Relaxed structures from a DFT study of Na on Al's site in Al7BN8 (Cm)

They can include metastable forms and reference structures, such as a clean host or a free molecule. Learned potentials proposed many of the starting structures, and made any amorphous part.

A periodic cell (Al41B6N48Na, charge -2), relaxed in r2SCAN with forces of up to 0.29 eV/Å left:
96
Lattice="9.7657 0 0.0055 4.8829 -9.1373 0.0027 -0.0177 0 -10.5579" pbc="T T T"
Al 5.01 -6.101 -10.543
N 12.886 -6.083 -10.539
Al 4.87 -3.038 -10.542
N 8.01 -3.042 -10.532
Al 9.886 -3.048 -10.524
N 3.141 -0.018 -10.542
Al 5.002 -0.001 -10.54
N 5.559 -7.648 -9.865
N 10.344 -7.586 -9.667
Al 7.351 -7.651 -9.645
Al 12.24 -7.566 -9.626
Al 2.492 -4.603 -9.642
N 10.374 -4.598 -9.638
N 5.483 -4.534 -9.641
Al 7.361 -4.538 -9.639
Al 2.487 -1.49 -9.639
N 5.508 -1.54 -9.64
Al 7.386 -1.543 -9.64
N 10.371 -1.504 -9.635
Al 9.866 -7.624 -7.855
Al 9.814 -4.558 -7.861
Al 4.958 -1.509 -7.861
N 7.926 -7.743 -7.798
Na 4.941 -7.636 -7.832
N 12.515 -7.451 -7.793
N 3.022 -4.688 -7.816
Al 4.953 -4.581 -7.842
N 7.924 -4.418 -7.814
N 7.928 -1.624 -7.8
Al 9.859 -1.532 -7.834
N 3.072 -1.446 -7.821
Al 12.245 -9.101 -6.984
Al 7.372 -6.091 -6.972
N 10.517 -6.057 -6.991
B 12.154 -6.134 -7.033
Al 2.495 -3.06 -6.993
N 10.421 -3.078 -6.996
N 5.714 -3.006 -7.023
B 7.331 -3.036 -7.012
B 2.433 -0.063 -6.964
N 5.515 -0.018 -6.972
N 5.614 -5.892 -6.867
N 0.942 -0.219 -6.891
N 12.733 -6.096 -5.371
N 7.866 -3.049 -5.4
Al 4.879 -6.075 -5.277
Al 9.767 -3.054 -5.284
N 3.138 -3.047 -5.261
Al 5.021 -3.047 -5.268
Al 0.152 -0.017 -5.263
N 3.017 -0.01 -5.337
Al 4.888 -0.003 -5.26
N 8.027 -0.004 -5.258
N 8.033 -6.095 -5.227
Al 9.893 -6.09 -5.24
Al 7.376 -7.586 -4.365
Al 12.279 -7.647 -4.362
Al 7.36 -4.605 -4.375
Al 2.501 -4.542 -4.373
Al 2.489 -1.562 -4.364
Al 7.389 -1.494 -4.372
N 5.495 -7.591 -4.348
N 10.397 -7.64 -4.343
N 5.485 -4.566 -4.317
N 10.386 -4.54 -4.343
N 10.373 -1.577 -4.329
N 5.511 -1.504 -4.348
Al 4.972 -7.626 -2.569
Al 9.839 -7.603 -2.576
Al 9.84 -4.576 -2.577
Al 4.952 -4.541 -2.566
Al 4.96 -1.535 -2.578
Al 9.835 -1.532 -2.575
N 12.814 -7.742 -2.51
N 7.923 -7.489 -2.511
N 7.927 -4.678 -2.524
N 3.037 -4.441 -2.518
N 3.044 -1.659 -2.519
N 7.921 -1.404 -2.519
N 5.713 -6.063 -1.762
N 0.664 -0.03 -1.755
N 10.593 -9.136 -1.739
B 12.227 -9.134 -1.706
B 7.337 -6.079 -1.712
N 10.43 -6.089 -1.722
Al 12.271 -6.093 -1.698
B 2.462 -3.051 -1.712
N 10.593 -3.054 -1.722
N 5.546 -3.034 -1.699
Al 7.385 -3.044 -1.696
Al 2.498 -0.004 -1.697
N 12.749 -9.135 -0.123
N 7.881 -6.068 -0.133
N 2.989 -3.045 -0.123
Al 4.899 -9.129 -0.018
Al 9.762 -6.088 -0.004

A periodic cell (Al41B6N48Na, atomic moments summing to 1.4 μB), relaxed in r2SCAN with forces of up to 0.14 eV/Å left:
96
Lattice="9.7657 0 0.0055 4.8829 -9.1373 0.0027 -0.0177 0 -10.5579" pbc="T T T"
N 8.02 -9.128 -10.514
Al 9.89 -9.131 -10.536
N 12.896 -6.064 -10.546
Al 4.863 -3.031 -10.549
N 8.009 -3.028 -10.533
Al 9.883 -3.046 -10.514
N 5.535 -7.623 -9.855
Al 7.38 -7.559 -9.715
N 10.417 -7.586 -9.683
Al 12.269 -7.57 -9.705
Al 7.377 -4.53 -9.653
Al 2.47 -4.601 -9.643
N 10.355 -4.605 -9.631
N 5.494 -4.53 -9.646
Al 2.479 -1.466 -9.61
N 5.478 -1.538 -9.624
Al 7.364 -1.543 -9.643
N 10.369 -1.498 -9.607
N 8.037 -7.295 -8.051
Al 9.829 -7.553 -7.913
Al 9.804 -4.577 -7.863
Al 4.936 -4.52 -7.887
Na 5.093 -7.694 -7.772
N 12.563 -7.413 -7.782
N 3.037 -4.707 -7.803
N 7.905 -4.318 -7.796
N 7.909 -1.598 -7.8
Al 9.818 -1.597 -7.835
Al 4.952 -1.489 -7.848
N 3.046 -1.468 -7.728
N 10.385 -9.091 -7.007
N 10.598 -6.067 -6.992
B 12.198 -6.052 -6.983
Al 7.434 -5.977 -7.008
Al 2.479 -3.126 -6.952
N 10.414 -3.114 -6.979
N 5.702 -3.003 -7.01
B 7.337 -3.025 -7.009
Al 7.346 -0.005 -6.959
N 5.61 -5.841 -6.852
N 0.93 -0.334 -6.818
B 2.339 -0.499 -6.714
N 12.744 -6.097 -5.373
N 7.863 -3.042 -5.395
N 2.999 -0.101 -5.353
N 8.03 -6.102 -5.258
Al 9.76 -3.072 -5.262
Al 5.011 -3.05 -5.255
Al 4.888 -0.016 -5.275
N 8.011 -0.007 -5.251
Al 4.86 -6.092 -5.215
Al 9.899 -6.106 -5.243
N 3.129 -3.073 -5.232
Al 0.116 -0.061 -5.194
N 10.378 -7.658 -4.356
Al 12.257 -7.655 -4.352
N 5.499 -7.614 -4.365
Al 7.379 -7.607 -4.391
Al 7.382 -4.604 -4.373
N 5.503 -1.507 -4.353
Al 7.38 -1.507 -4.353
Al 2.491 -4.555 -4.34
N 5.502 -4.581 -4.34
N 10.385 -4.563 -4.341
Al 2.483 -1.621 -4.284
N 10.37 -1.606 -4.289
Al 4.977 -7.63 -2.569
Al 9.835 -7.608 -2.58
Al 9.841 -4.581 -2.57
Al 4.955 -4.539 -2.573
Al 4.967 -1.533 -2.571
N 12.818 -7.741 -2.517
N 7.925 -7.506 -2.547
N 7.928 -4.672 -2.546
N 3.044 -4.436 -2.504
N 3.052 -1.666 -2.478
Al 9.829 -1.54 -2.54
N 7.918 -1.396 -2.512
N 5.713 -6.066 -1.778
Al 7.391 -9.136 -1.685
B 7.346 -6.051 -1.741
N 10.436 -6.096 -1.729
Al 12.272 -6.09 -1.708
N 10.595 -3.06 -1.703
B 2.46 -3.045 -1.688
N 5.548 -3.038 -1.702
Al 7.387 -3.045 -1.699
N 0.67 -0.023 -1.732
N 5.713 0 -1.739
B 7.343 -0.006 -1.72
N 7.877 -6.037 -0.22
N 2.982 -3.036 -0.085
N 7.876 -0.007 -0.126
Al 5.02 -6.061 -0.016
Al 9.765 -6.094 -0.015
Al 0.007 -0.014 -0.013

A periodic cell (Al41B6N48Na, charge +2, atomic moments summing to 1.3 μB), relaxed in r2SCAN with forces of up to 0.17 eV/Å left:
96
Lattice="9.7657 0 0.0055 4.8829 -9.1373 0.0027 -0.0177 0 -10.5579" pbc="T T T"
Al 4.846 -6.029 -10.518
Al 4.829 -3.065 -10.534
N 7.993 -3.069 -10.542
Al 9.866 -3.042 -10.507
N 3.118 -0.003 -10.505
Al 12.107 -7.657 -10.004
N 10.277 -7.588 -9.728
Al 8.104 -7.533 -9.703
Al 7.312 -1.625 -9.651
Al 2.448 -4.58 -9.599
N 5.445 -4.579 -9.601
Al 7.346 -4.559 -9.63
N 10.354 -4.579 -9.603
N 5.454 -1.576 -9.618
Al 2.473 -1.469 -9.584
N 10.352 -1.475 -9.589
N 4.476 -7.776 -9.346
N 13.291 -7.947 -8.46
N 8.145 -7.221 -7.967
Na 5.982 -7.812 -7.898
Al 9.928 -7.5 -7.832
Al 4.976 -4.578 -7.788
Al 9.767 -4.558 -7.849
N 7.894 -4.311 -7.795
N 7.919 -1.669 -7.835
Al 9.814 -1.621 -7.812
Al 4.985 -1.482 -7.832
N 3.027 -4.691 -7.734
N 3.08 -1.437 -7.722
N 10.52 -9.049 -7.052
N 10.688 -6.011 -6.964
N 10.425 -3.121 -6.969
N 5.702 -2.992 -6.999
B 7.328 -3.03 -7.004
Al 7.479 -0.072 -7.043
N 5.598 -5.969 -6.903
Al 7.395 -5.908 -6.947
Al 2.487 -3.051 -6.927
N 0.952 -0.408 -6.768
B 12.123 -5.647 -6.734
B 2.365 -0.528 -6.66
N 12.739 -6.011 -5.386
N 7.864 -3.029 -5.404
Al 9.814 -9.13 -5.299
N 12.91 -9.094 -5.311
Al 4.909 -6.074 -5.282
Al 9.76 -3.035 -5.25
N 3.035 -0.069 -5.344
N 8.038 -6.067 -5.224
Al 9.883 -6.065 -5.209
N 3.13 -3.026 -5.214
Al 5.017 -3.046 -5.242
Al 0.123 -0.015 -5.189
Al 7.374 -7.579 -4.382
N 10.38 -7.629 -4.38
Al 12.249 -7.62 -4.394
Al 7.357 -4.582 -4.354
N 5.505 -1.488 -4.37
Al 7.377 -1.484 -4.402
N 5.493 -7.586 -4.334
N 5.482 -4.58 -4.302
Al 2.496 -4.477 -4.293
N 10.391 -4.522 -4.331
Al 2.475 -1.577 -4.27
N 10.363 -1.56 -4.265
N 12.786 -7.722 -2.558
Al 4.934 -7.619 -2.567
Al 9.809 -7.606 -2.616
Al 9.802 -4.548 -2.587
Al 4.927 -1.557 -2.604
N 7.893 -1.405 -2.562
N 7.896 -7.495 -2.516
N 7.891 -4.691 -2.522
Al 4.956 -4.552 -2.542
N 3.04 -4.398 -2.483
N 3.013 -1.648 -2.452
Al 9.811 -1.516 -2.533
N 10.417 -6.08 -1.783
Al 12.244 -6.053 -1.789
B 7.275 -0.089 -1.806
N 5.657 -0.013 -1.8
Al 7.349 -9.119 -1.667
N 5.671 -6.117 -1.651
B 7.343 -6.084 -1.721
Al 7.36 -3.051 -1.71
B 2.436 -3.03 -1.675
N 5.523 -3.036 -1.681
N 10.57 -3.043 -1.689
N 5.5 -9.115 -1.637
N 7.726 -0.114 -0.269
N 7.896 -6.047 -0.202
Al 9.823 -5.969 -0.089
N 2.956 -3.033 -0.052
N 12.778 -6.058 -0.021
Al 9.586 -0.152 -0.026
Al 5.029 -0.103 -0.049

A periodic cell (Al41B6N48Na, charge +4), relaxed in r2SCAN with forces of up to 0.50 eV/Å left:
96
Lattice="9.7657 0 0.0055 4.8829 -9.1373 0.0027 -0.0177 0 -10.5579" pbc="T T T"
N 7.983 -9.105 -10.51
Al 9.872 -9.129 -10.538
Al 9.74 -6.088 -10.534
Al 4.998 -6.025 -10.535
N 8.018 -3.081 -10.542
Al 9.891 -3.09 -10.545
Al 12.286 -7.619 -9.953
Al 7.291 -1.613 -9.728
N 5.448 -1.543 -9.665
Al 7.393 -7.666 -9.558
N 10.472 -7.589 -9.616
Al 2.467 -4.596 -9.635
N 10.363 -4.603 -9.604
N 5.463 -4.528 -9.602
Al 7.348 -4.547 -9.624
Al 2.51 -1.48 -9.649
N 10.38 -1.504 -9.647
N 5.335 -7.705 -9.545
N 13.958 -7.885 -8.796
Al 9.588 -1.644 -8.017
N 13.854 -8.767 -7.883
Al 9.811 -4.494 -7.852
Al 5.072 -1.544 -7.876
Al 9.984 -7.548 -7.844
Al 4.937 -4.634 -7.82
N 7.923 -4.453 -7.791
N 7.76 -1.843 -7.843
N 3.124 -1.303 -7.776
N 8.05 -7.762 -7.746
N 2.976 -4.637 -7.733
B 8.036 -9.133 -6.992
N 10.515 -9.099 -7.001
N 5.569 -6.073 -6.974
N 10.63 -5.983 -6.958
N 5.661 -3.079 -6.992
B 7.271 -3.142 -7.012
Al 2.489 -2.918 -6.959
N 10.401 -2.914 -7.007
Na 5.923 -8.22 -6.909
Al 7.369 -6.023 -6.944
Al 7.434 -0.26 -6.938
B 12.085 -5.611 -6.741
N 7.944 -9.114 -5.465
N 12.713 -6 -5.408
N 7.839 -3.051 -5.391
Al 4.883 -6.043 -5.32
N 3.112 -3.006 -5.254
Al 9.731 -3.016 -5.271
Al 9.872 -9.115 -5.234
N 8.015 -6.072 -5.235
Al 9.854 -6.043 -5.201
Al 4.984 -3.061 -5.243
N 7.914 -0.001 -5.209
Al 9.605 -0.002 -4.673
N 5.505 -7.572 -4.373
Al 7.414 -7.553 -4.351
Al 12.197 -7.564 -4.366
Al 2.53 -1.525 -4.357
N 10.355 -7.593 -4.342
N 5.473 -4.588 -4.325
Al 7.349 -4.601 -4.34
N 10.368 -4.498 -4.342
Al 2.477 -4.446 -4.306
Al 7.3 -1.563 -4.33
N 5.455 -1.505 -4.343
N 10.404 -1.539 -4.339
N 12.82 -7.707 -2.562
Al 9.83 -7.595 -2.558
Al 9.817 -4.589 -2.564
Al 4.952 -4.537 -2.562
Al 4.931 -1.537 -2.555
Al 4.967 -7.55 -2.538
N 7.915 -7.483 -2.509
N 7.911 -4.726 -2.497
N 3.038 -4.397 -2.503
N 3.026 -1.626 -2.505
Al 9.867 -1.579 -2.535
N 7.938 -1.419 -2.549
N 5.545 -9.126 -1.765
B 7.322 -0.055 -1.774
Al 7.393 -9.119 -1.697
N 10.586 -9.134 -1.744
N 5.721 -6.075 -1.701
B 7.335 -6.094 -1.719
N 10.419 -6.091 -1.69
Al 12.259 -6.04 -1.739
Al 7.377 -3.08 -1.701
N 10.598 -3.067 -1.717
B 2.452 -3.044 -1.702
N 5.543 -3.036 -1.699
N 7.861 -0.081 -0.233
N 2.967 -3.036 -0.094
Al 9.73 -0.128 -0.111
N 7.83 -6.138 -0.047
N 12.922 -6.048 -0.014
Al 4.857 -3.056 0.001

A periodic cell (Al41B6N48Na, charge -1, atomic moments summing to 0.7 μB), relaxed in r2SCAN with forces of up to 0.27 eV/Å left:
96
Lattice="9.7657 0 0.0055 4.8829 -9.1373 0.0027 -0.0177 0 -10.5579" pbc="T T T"
N 8.027 -9.124 -10.519
Al 9.899 -9.124 -10.531
N 12.903 -6.057 -10.543
Al 9.885 -3.053 -10.514
Al 4.867 -3.034 -10.537
N 8.011 -3.035 -10.532
N 5.527 -7.64 -9.864
Al 7.348 -7.559 -9.717
N 10.443 -7.587 -9.677
Al 12.306 -7.568 -9.688
Al 2.479 -4.598 -9.638
N 10.36 -4.61 -9.628
N 5.493 -4.532 -9.64
Al 7.374 -4.54 -9.646
Al 2.484 -1.461 -9.612
N 5.486 -1.533 -9.624
Al 7.371 -1.545 -9.645
N 10.374 -1.505 -9.613
N 8.039 -7.27 -8.07
Al 9.817 -7.54 -7.917
Al 4.955 -4.551 -7.857
Al 9.788 -4.588 -7.861
Na 5.095 -7.719 -7.787
N 12.569 -7.412 -7.774
N 3.037 -4.702 -7.806
N 7.897 -4.313 -7.793
N 7.912 -1.591 -7.802
Al 9.818 -1.601 -7.839
Al 4.959 -1.483 -7.846
N 3.05 -1.47 -7.734
N 10.385 -9.078 -7.009
Al 12.235 -9.121 -6.958
N 10.595 -6.067 -6.993
B 12.201 -6.058 -6.982
Al 7.376 -5.985 -7.011
Al 2.479 -3.13 -6.958
N 10.411 -3.12 -6.984
N 5.697 -2.984 -7.013
B 7.326 -3.016 -7.011
N 5.582 -5.881 -6.863
N 0.929 -0.348 -6.811
B 2.341 -0.499 -6.714
N 12.745 -6.097 -5.359
N 7.86 -3.038 -5.395
N 8.028 -6.098 -5.262
Al 5.013 -3.05 -5.259
Al 9.756 -3.073 -5.267
N 3.001 -0.098 -5.347
Al 4.89 -0.008 -5.278
Al 4.879 -6.077 -5.247
Al 9.894 -6.103 -5.25
N 3.127 -3.071 -5.235
Al 0.115 -0.053 -5.192
N 8.009 -0.002 -5.244
N 10.382 -7.653 -4.354
N 5.495 -7.609 -4.359
Al 7.372 -7.599 -4.397
Al 7.366 -4.604 -4.38
N 5.499 -1.5 -4.351
Al 7.375 -1.504 -4.357
Al 12.264 -7.647 -4.344
Al 2.494 -4.557 -4.341
N 5.49 -4.568 -4.32
N 10.384 -4.562 -4.341
Al 2.48 -1.62 -4.288
N 10.366 -1.608 -4.293
Al 4.982 -7.627 -2.565
Al 9.834 -7.608 -2.58
N 7.924 -7.507 -2.55
N 7.929 -4.668 -2.551
Al 9.839 -4.584 -2.571
Al 4.954 -4.536 -2.565
Al 4.966 -1.532 -2.568
N 12.82 -7.741 -2.509
N 3.04 -4.436 -2.502
N 3.052 -1.669 -2.482
Al 9.827 -1.544 -2.545
N 7.916 -1.4 -2.514
N 5.714 -6.059 -1.78
N 0.672 -0.035 -1.752
N 10.598 -9.135 -1.736
N 10.435 -6.098 -1.726
Al 12.273 -6.092 -1.697
B 7.345 -6.049 -1.742
N 10.595 -3.063 -1.704
B 2.461 -3.049 -1.688
N 5.546 -3.033 -1.693
Al 7.385 -3.048 -1.697
Al 2.507 0.001 -1.69
B 7.346 -0.006 -1.714
N 7.88 -6.039 -0.227
N 2.985 -3.032 -0.088
N 7.886 -0.016 -0.132
Al 5.035 -6.082 -0.004
Al 9.764 -6.103 -0.005
Al 0.026 -0.004 -0.024

A periodic cell (Al41B6N48Na, charge +1, atomic moments summing to 0.7 μB), relaxed in r2SCAN with forces of up to 0.37 eV/Å left:
96
Lattice="9.7657 0 0.0055 4.8829 -9.1373 0.0027 -0.0177 0 -10.5579" pbc="T T T"
Al 4.801 -6.113 -10.469
Al 4.829 -3.077 -10.529
N 7.982 -3.078 -10.546
Al 9.853 -3.043 -10.506
Al 9.596 -0.096 -10.542
N 3.132 -0.006 -10.505
Al 12.182 -7.642 -9.959
N 10.3 -7.589 -9.726
Al 8.059 -7.537 -9.693
Al 7.317 -1.618 -9.661
Al 2.433 -4.57 -9.607
N 5.43 -4.6 -9.609
Al 7.329 -4.569 -9.639
N 10.339 -4.579 -9.605
N 5.455 -1.58 -9.621
Al 2.469 -1.467 -9.59
N 10.351 -1.494 -9.595
N 4.587 -7.75 -9.425
N 13.297 -7.956 -8.485
N 8.139 -7.241 -7.953
Al 9.936 -7.502 -7.85
Al 9.761 -4.554 -7.856
Na 5.916 -7.806 -7.836
Al 4.971 -4.577 -7.797
N 7.89 -4.318 -7.801
N 7.917 -1.682 -7.833
Al 9.814 -1.62 -7.823
Al 5.004 -1.472 -7.835
N 3.02 -4.685 -7.735
N 3.091 -1.433 -7.726
N 10.55 -9.04 -7.06
Al 7.546 -0.017 -7.101
N 10.682 -6.005 -6.964
N 10.423 -3.122 -6.97
N 5.7 -2.991 -7.001
B 7.33 -3.02 -7.02
N 5.601 -5.939 -6.877
Al 7.395 -5.912 -6.948
Al 2.487 -3.044 -6.932
N 0.962 -0.431 -6.753
B 12.118 -5.644 -6.739
B 2.375 -0.528 -6.663
N 12.736 -6.009 -5.387
N 7.863 -3.031 -5.402
Al 9.83 -9.128 -5.315
N 12.913 -9.091 -5.322
Al 4.906 -6.067 -5.268
Al 9.758 -3.032 -5.252
N 3.045 -0.067 -5.345
N 8.038 -6.066 -5.221
Al 9.884 -6.067 -5.211
N 3.127 -3.026 -5.216
Al 5.016 -3.046 -5.245
Al 0.121 -0.021 -5.183
Al 7.375 -7.579 -4.381
N 10.381 -7.63 -4.38
Al 12.251 -7.623 -4.396
Al 7.349 -4.581 -4.354
N 5.505 -1.487 -4.374
Al 7.378 -1.478 -4.415
N 5.492 -7.589 -4.332
N 5.473 -4.574 -4.288
Al 2.491 -4.476 -4.292
N 10.386 -4.521 -4.333
Al 2.476 -1.575 -4.272
N 10.363 -1.564 -4.255
N 12.786 -7.717 -2.563
Al 4.933 -7.62 -2.554
Al 9.804 -7.61 -2.614
Al 9.793 -4.552 -2.586
Al 4.927 -1.557 -2.603
N 7.891 -1.412 -2.57
N 7.891 -7.501 -2.519
N 7.883 -4.688 -2.524
Al 4.949 -4.565 -2.522
N 3.033 -4.397 -2.487
N 3.013 -1.649 -2.458
Al 9.808 -1.512 -2.519
N 10.404 -6.082 -1.793
Al 12.232 -6.054 -1.784
B 7.277 -0.097 -1.792
N 5.657 -0.015 -1.806
Al 7.352 -9.124 -1.662
B 7.328 -6.087 -1.708
Al 7.351 -3.051 -1.711
B 2.433 -3.032 -1.675
N 5.515 -3.038 -1.682
N 10.563 -3.048 -1.689
N 5.505 -9.12 -1.634
N 5.661 -6.122 -1.634
N 7.729 -0.127 -0.273
N 7.899 -6.051 -0.201
Al 9.835 -5.994 -0.082
N 2.955 -3.026 -0.058
N 12.732 -6.014 -0.035
Al 5.051 -0.087 -0.043

A periodic cell (Al41B6N48Na, charge +3, atomic moments summing to 0.7 μB), relaxed in r2SCAN with forces of up to 0.39 eV/Å left:
96
Lattice="9.7657 0 0.0055 4.8829 -9.1373 0.0027 -0.0177 0 -10.5579" pbc="T T T"
Al 4.845 -3.058 -10.55
N 7.994 -9.098 -10.507
Al 9.885 -9.12 -10.528
Al 9.756 -6.095 -10.53
Al 5.006 -6.047 -10.528
N 8.017 -3.082 -10.538
Al 9.892 -3.084 -10.547
Al 12.349 -7.623 -9.89
Al 7.301 -1.609 -9.712
Al 2.508 -1.476 -9.652
N 5.452 -1.543 -9.663
N 10.389 -1.521 -9.659
N 5.362 -7.701 -9.596
Al 7.359 -7.652 -9.573
N 10.502 -7.586 -9.609
Al 2.47 -4.596 -9.637
Al 7.353 -4.551 -9.622
N 10.368 -4.602 -9.611
N 5.467 -4.534 -9.602
N 4.183 -7.79 -8.739
Al 9.556 -1.586 -8.033
N 13.838 -8.852 -7.905
Al 9.812 -4.475 -7.859
Al 5.087 -1.546 -7.871
N 8.055 -7.758 -7.75
Al 9.989 -7.548 -7.846
Al 4.933 -4.638 -7.82
N 7.929 -4.471 -7.793
N 7.729 -1.891 -7.82
N 3.129 -1.301 -7.777
N 2.972 -4.632 -7.73
B 8.031 -9.129 -6.998
N 10.523 -9.098 -6.999
Na 5.897 -8.177 -7.049
N 5.588 -6.046 -6.951
N 10.627 -5.975 -6.957
B 7.259 -3.153 -7.014
N 5.643 -3.09 -6.984
Al 2.477 -2.908 -6.963
N 10.387 -2.887 -7.02
Al 7.382 -6.025 -6.939
Al 7.457 -0.268 -6.944
B 12.082 -5.609 -6.74
N 7.944 -9.113 -5.469
N 12.712 -6.004 -5.405
N 7.831 -3.063 -5.38
Al 4.882 -6.046 -5.316
N 3.1 -3.005 -5.253
Al 9.724 -3.014 -5.282
Al 9.88 -9.117 -5.237
N 8.018 -6.074 -5.226
Al 9.857 -6.043 -5.199
Al 4.973 -3.068 -5.241
N 7.891 -0.017 -5.188
Al 9.619 -0.002 -4.771
N 5.499 -7.58 -4.379
Al 7.407 -7.56 -4.358
Al 12.199 -7.576 -4.358
Al 2.523 -1.521 -4.358
N 10.355 -7.594 -4.339
N 5.466 -4.591 -4.316
Al 7.344 -4.604 -4.334
N 10.367 -4.494 -4.344
Al 2.474 -4.45 -4.305
Al 7.296 -1.569 -4.319
N 5.446 -1.511 -4.34
N 10.395 -1.534 -4.345
N 12.817 -7.705 -2.557
Al 9.828 -7.598 -2.554
Al 9.817 -4.586 -2.564
Al 4.948 -4.545 -2.552
Al 4.928 -1.539 -2.55
Al 4.963 -7.571 -2.539
N 7.914 -7.492 -2.517
N 7.911 -4.724 -2.496
N 3.033 -4.402 -2.502
N 3.023 -1.628 -2.507
Al 9.854 -1.562 -2.535
N 7.929 -1.427 -2.539
N 5.544 -9.133 -1.754
B 7.325 -0.061 -1.75
Al 7.387 -9.121 -1.69
N 10.583 -9.136 -1.741
N 5.723 -6.082 -1.707
B 7.338 -6.095 -1.715
N 10.42 -6.09 -1.694
Al 12.26 -6.052 -1.727
Al 7.377 -3.078 -1.695
N 10.596 -3.065 -1.726
B 2.45 -3.045 -1.706
N 5.541 -3.041 -1.696
N 7.865 -0.082 -0.229
N 7.848 -6.132 -0.061
N 2.975 -3.037 -0.094
Al 9.748 -0.09 -0.07
N 12.925 -6.043 -0.015

A periodic cell (Al41B6N48Na, charge -2), relaxed in r2SCAN with forces of up to 0.27 eV/Å left:
96
Lattice="9.7657 0 0.0055 4.8829 -9.1373 0.0027 -0.0177 0 -10.5579" pbc="T T T"
Al 4.995 -6.113 -10.541
Al 9.759 -6.081 -10.536
N 12.898 -6.089 -10.545
Al 4.874 -3.062 -10.538
N 8.016 -3.053 -10.548
Al 9.878 -3.028 -10.537
N 2.893 -0.002 -10.525
Al 2.477 -4.608 -9.66
Al 7.359 -4.535 -9.658
Al 7.358 -7.658 -9.642
N 5.457 -7.629 -9.619
Al 12.217 -7.575 -9.643
N 5.487 -4.596 -9.644
N 10.37 -4.546 -9.642
Al 7.335 -1.568 -9.644
Al 2.476 -1.484 -9.644
N 10.34 -1.511 -9.617
N 10.423 -7.375 -9.511
N 5.541 -1.769 -9.512
Al 4.939 -7.602 -7.855
Al 9.837 -7.61 -7.85
Al 4.956 -4.58 -7.871
Al 9.839 -4.561 -7.869
Al 4.956 -1.531 -7.852
Al 9.822 -1.539 -7.852
N 7.905 -7.743 -7.775
N 12.803 -7.488 -7.772
N 3.033 -4.691 -7.808
N 7.917 -4.453 -7.806
N 7.92 -1.656 -7.774
N 3.025 -1.4 -7.778
N 5.535 -6.091 -6.988
Al 7.375 -6.095 -6.983
N 10.588 -6.061 -6.975
B 12.209 -6.092 -6.987
N 5.705 -3.079 -6.977
B 7.327 -3.052 -6.99
Al 2.492 -3.048 -6.986
N 10.418 -3.05 -6.986
N 0.811 -0.001 -7.012
B 2.449 -0.004 -7
N 5.534 -0.001 -6.988
Al 7.373 -0.003 -6.983
N 12.75 -6.087 -5.388
N 7.867 -3.056 -5.391
N 2.985 -0.003 -5.39
Al 4.878 -6.096 -5.276
N 8.008 -6.084 -5.253
Al 9.883 -6.072 -5.253
N 3.126 -3.058 -5.256
Al 5.001 -3.07 -5.254
Al 9.762 -3.045 -5.274
Al 0.126 -0.001 -5.259
Al 4.884 -0.002 -5.276
N 8.011 -0.003 -5.247
N 5.512 -7.59 -4.371
Al 7.391 -7.586 -4.361
N 10.369 -7.614 -4.387
Al 12.249 -7.642 -4.363
Al 7.375 -4.601 -4.356
Al 2.493 -4.542 -4.359
Al 2.508 -1.557 -4.365
N 10.395 -1.55 -4.369
N 5.487 -1.527 -4.389
Al 7.367 -1.502 -4.364
N 5.495 -4.607 -4.344
N 10.378 -4.535 -4.342
N 12.841 -7.697 -2.552
Al 4.964 -7.621 -2.595
Al 9.86 -7.618 -2.583
Al 4.958 -4.564 -2.566
Al 9.84 -4.578 -2.565
Al 4.978 -1.523 -2.585
N 7.962 -1.45 -2.555
Al 9.848 -1.521 -2.593
N 7.93 -7.493 -2.524
N 7.926 -4.699 -2.521
N 3.044 -4.446 -2.524
N 3.048 -1.65 -2.528
N 5.824 0 -2.01
N 0.635 -0.002 -1.754
B 7.312 -0.002 -1.778
N 5.719 -6.1 -1.74
B 7.35 -6.101 -1.708
N 10.429 -6.088 -1.717
Al 12.271 -6.098 -1.701
N 5.546 -3.053 -1.718
B 2.466 -3.043 -1.711
Al 7.387 -3.046 -1.703
N 10.602 -3.04 -1.737
Al 2.486 -0.003 -1.685
N 7.87 -6.087 -0.125
N 2.986 -3.056 -0.128
N 7.861 -0.004 -0.128
Al 0.02 -0.001 -0.003
Na 5.069 -0.005 -0.012
